Calculated properties

With PET-OMat-S (machine-learned potential), we obtain for YRu4Si6 [I-42m] a Hill shear modulus of 66.76 GPa, an aggregate Young's modulus Y (VRH) of 175.7 GPa, a stiffness matrix element C11 of 237.0 GPa, a stiffness matrix element C12 of 111.7 GPa, a stiffness matrix element C13 of 114.6 GPa and a stiffness matrix element C33 of 281.3 GPa.